Formula  Symmetry  Functional  Average volume per atom [Å3/atom]
Sn5Ge4Si3  P3m1  r2SCAN meta-GGA  26.9